First-principles data

According to PBE0-D3(BJ), gaseous BMe2(StBu) has a B-L bond length (L bound through C) of 1.574 Å, a B-L bond length (L bound through S) of 1.785 Å, a q_IAO of the central B of 0.16 e and a QTAIM charge on the central B of 1.91 e.

According to DFT-r2SCAN, oxygen vacancy (V_O) in amorphous indium gallium zinc oxide with In:Ga:Zn = 1:3:6 (sample #4, 154 atoms) (remark: a learned potential made the glass; not checked against measurements; the RPA puts such levels lower in energy; corrected for the glass's own relaxation) has a CTL (+2/0) depth from the CBM, most stable site at each charge of -0.15 eV.

At the DFT-r2SCAN level, a free-standing 1.29 nm thick (100) film of NiAl [Pm-3m] (9 atomic layers, both faces Al-terminated, with 6.1 F atoms/nm² adsorbed in an ordered layer on the top face) (remark: this method missed its lab check on elements' work functions) shows an electron work function W, mean of the top and bottom sides of 4.94 eV.

According to DFT-r2SCAN, polar orthorhombic (Pca21) Hf0.5Zr0.5O2 with Cd on 9.38% of the cation sites and compensating vacancies on 4.69% of the O sites (stress-free, one quasi-random Zr15Hf14Cd3O61 cell) (remark: not checked against measurements; the polar phase is strongly distorted; a more distorted form of the stress-free polar phase is lower) has a polycrystalline bulk modulus in the Hill approximation of 190 GPa and a Hill average of the shear modulus, μH of 70 GPa.

At the HSE06 ΔSCF on r²SCAN+rVV10 geometries level, a surface Si atom (bonded to 4 O, and to O of the adsorbate; 1.5 Å below the adsorbate-free surface's top heavy atom) beside intact adsorbed Hf(OMe)4 on amorphous SiO2 bearing 4.1 OH groups per square nanometer (adsorbate coverage of 0.69 per nm²) (remark: its lab check passed, but had no case like this; one small patch, and a learned potential made the glass; the surface is metastable, as it has a lower form) shows a Si 2p3/2 core-electron binding energy (CEBE) from the adsorbate-free substrate's vacuum level on a scale anchored to one measured line of 109.12 eV and a Si 2p3/2 binding energy shift relative to the substrate peak of 0.21 eV.

At the r²SCAN + Landauer transport level, the asymmetric 48.2° grain boundary (5 -7 1)/(-1 -1 1) (Σ15) in fcc Cu (remark: this method missed its lab check) shows an AR of 0.229 fΩ m², an average electron reflection coefficient, incident from the (5 -7 1) grain of 22.2 %, an average electron reflection coefficient, incident from the (-1 -1 1) grain of 19.2 % and a Landauer conductance per unit area of 0.9029 ×10¹⁵ S/m².

At the B2GP-PLYP-D3(BJ)//ωB97X-D3(BJ) level, the gas-phase dissociative electron attachment e⁻ + ZrCl2Br → ZrCl2 + Br⁻ (remark: not checked against measurements) shows a 0 K thermochemical threshold energy of 1.42 eV.

At the ωB97X-D3(BJ) level, gaseous PPhCl2⁻ (doublet, anion of: dichloro(phenyl)phosphine) shows a zero-point vibrational energy (ZPVE) of 2.534 eV.

According to optB88-vdW//rev-vdW-DF2, the loss of one Br atom from adsorbed WOBr to the W(110) surface, leaving WO* and Br* (remark: the same calculation in rev-vdW-DF2 missed its lab check) has a forward activation barrier from the adsorbed reactant of 0.56 eV.

At the r²SCAN with semicore states level, a Ga atom (bonded to 4 O at 1.83 to 1.88 Å) (the lower in coupling of 2 such) in amorphous In-Ga-Zn oxide (In:Ga:Zn = 1:2:1) (defect-free, quenched sample 4) (remark: such values missed their lab check; a learned potential made the glass) shows a ⁷¹Ga C_Q of 12.6 MHz.

According to RPBE + defect scattering theory, off-center O on Si's site in WSi2 [I4/mmm] (remark: not checked against measurements; only the initial slope, as a whole at.% may add far less; may not be converged with the cell's size) has a direction-averaged residual resistivity per atomic percent in the dilute limit of 67.9 μΩ cm per at.%.

At the rev-vdW-DF2//r²SCAN+rVV10 level, the reaction SiH2Cl2(g) → SiH2Cl* + Cl* (dissociative adsorption) at two neighbouring top atoms (bare Si and bare Si) on otherwise H-terminated Si(111) (periodic surface cell, 1.15 nm²) (remark: r2SCAN+rVV10 missed its lab check on barriers) shows an energy barrier measured from the adsorbed state of -0.10 eV, a TS energy vs. separated reactants of -0.45 eV, a reverse barrier height Eb,rev of 2.13 eV and an effective energy barrier (largest climb from any state to any later state on the path) of 0.00 eV.

At the DFT-r2SCAN level, β-Sr2GeN2 (crystal structure from r²SCAN, cell edges a, b, c in order of increasing length) (remark: its Fermi surface is small, so slight doping could change this greatly) shows an a-axis ρ₀λ figure of merit in the constant-mean-free-path approximation of 166 ×10⁻¹⁶ Ω m², a product of bulk resistivity and electron mean free path for current along b, with constant mean free path of 1560 ×10⁻¹⁶ Ω m², a resistivity–mean free path product for transport along c, constant-λ approximation of 403 ×10⁻¹⁶ Ω m² and a ρ·λ (constant-MFP model, with ρ taken as 3/Tr σ) of 328 ×10⁻¹⁶ Ω m².

According to r²SCAN+rVV10, HfO2 (polar orthorhombic, No. 29) doped with Al and Nb on 6.25% and 6.25% of the cation sites respectively (zero stress, single Hf28Al2Nb2O64 SQS, homogeneous polarization switching via the tetragonal phase) (remark: the tetragonal structure is distorted) has a volume per cation at the transition state of 33.24 Å^3 and a calculated band gap (at the transition state) of 3.70 eV.

According to HSE06 on r²SCAN geometries, a Zn atom (with a share of the trapped electrons; neighbours O at 1.91 Å; nearest metal Zn at 2.35 Å; 4.54 Å from the defect) at an O vacancy holding one H (charge -1; as H on metal; the missing O was bonded to 1 In, 2 Ga and 1 Zn; nearest metals Ga at 1.9 Å, Ga at 2.2 Å, In at 2.3 Å, Ga at 2.9 Å and Zn at 3.0 Å) in reduced-density amorphous InGaZnO4 (ρ = 4.75 g cm⁻³) (remark: such values missed their lab check; a learned potential made the glass; metals trap two of the electrons, and in HSE06 such forms are almost never as stable as charge +1) has a C_Q(⁶⁷Zn) of -49.5 MHz and an electric field gradient asymmetry parameter of 0.09.

At the HSE06 on r²SCAN geometries level, an O atom (bonded to 1 In and 3 Zn; 3.30 Å from the defect) at an O vacancy (charge +2; the missing O was bonded to 1 In, 1 Ga and 2 Zn; nearest metals Zn at 2.0 Å, Ga at 2.1 Å, In at 2.3 Å, Zn at 2.8 Å and Zn at 3.0 Å) in a-InGaZnO (In:Ga:Zn = 5:1:6) (remark: such values missed their lab check; a learned potential made the glass) shows a ¹⁷O quadrupole coupling C_Q (eQV_zz/h) of 4.49 MHz.

At the HSE06 (relaxed in HSE06) level, an O vacancy occupied by two H in amorphous In-Ga-Zn oxide with In:Ga:Zn = 1:4:1 (site-averaged value) (remark: a learned potential made the glass; not checked against measurements; the RPA puts such levels lower in energy) shows a transition level (+2/0) below Ec of -0.15 eV and an energy separation EC − ET for the +2/0 transition, each charge state having made any downhill hop of -0.08 eV.

According to r²SCAN+rVV10 + harmonic transition-state theory on rescaled rev-vdW-DF2 geometries and vibrations, inward diffusion of O at the Si-terminated CoSi2(111) surface (2.0 O atoms/nm², from its most stable site on the surface to that up to 2.58 Å deep) (remark: not checked against measurements; the thin clean slab is slightly more stable with its upper planes slid) has a base-10 logarithm of the rate constant in s⁻¹ at 200 °C of -10.8, a base-10 logarithm of the rate constant in s⁻¹ at 300 °C of -6.7 and a base-10 logarithm of the rate constant in s⁻¹ at 400 °C of -3.8.

According to RPBE on r²SCAN geometries, B_Ta in a-Ta50Si20N30 (sample mean, one value per site) (remark: not checked against measurements; a learned potential made the glass; sites were chosen for an easy hop of the host's atom) has a barrier to jump into a neighbouring Ta vacancy of 1.15 eV.

According to optB88-vdW//r²SCAN+rVV10, the reaction Hf(NO3)4 → HfN4O12* (scission of its N-O bond) on bare molybdenum(110) (simulation cell cross-section 1.12 nm²) (remark: not checked against measurements; other bonds change too) has a reaction energy to the adsorbed products, relative to the separated reactants of -9.90 eV.

According to ωB97X-D3(BJ), the gas-phase addition of Si2H6 to MoO2F2 to form Mo(SiH3O)2F2 has a product-state d_Si–Si of the scissile bond after cleavage of 5.18 Å, a Mayer bond order of the broken Si–Si bond in the product of 0.00, a Si-O distance (shorter new bond in the product) of 1.66 Å, a Si-O Mayer bond order (shorter new bond in the product) of 1.00, a Si-O distance (longer new bond in the product) of 1.67 Å and a Si-O Mayer bond order (longer new bond in the product) of 1.00.

At the r²SCAN+rVV10//rev-vdW-DF2 level, the reaction Ta(NH2)F5* → Ta(HF)(NH)F4* on N-terminated ε-TaN(10-11) (remark: the same calculation in rev-vdW-DF2 missed its lab check; a bond is so stretched that an adsorbate may be little more than its pieces; the barrier may be far too high, as the path may not begin at the reactant's lowest pose; only an estimate, as no saddle converged) shows a forward activation barrier from the adsorbed reactant of 1.44 eV.

According to ωB97M-V//ωB97X-D3(BJ), the gas-phase dissociation GeMe2Br2⁻ → GeMeBr2 + CH3⁻ (remark: not checked against measurements) has a dissociation energy (T = 0 K) of 4.18 eV.

According to PW6B95-D3(BJ)//ωB97X-D3(BJ), the vapor-phase reaction of (acetylacetonato)(1,5-cyclooctadiene)iridium with SiH4 yielding IrH(SiH3)(acac)(cod) (acac: acetylacetonate, cod: 1,5-cyclooctadiene) (remark: the same calculation in ωB97M-V missed its lab check on transition metals' reaction enthalpies) has a ΔH_rxn at 298 K of -27.4 kJ/mol.